{"formula": "In4Ga4As6SbP", "sg": "Pm", "xc": "PBE+D3(BJ)", "remark": "doubtful: it includes the strain energy of another functional's geometry", "formation energy referenced to the R3m phases of In₂Ga₂As₃Sb and In₂Ga₂As₃P [meV per atom]": 3.322}